At the the RPA on formation and cohesion (on PBEsol's orbitals) level, TiAl2 in I41/amd shows a cohesive energy by the RPA of 4.02 eV per atom.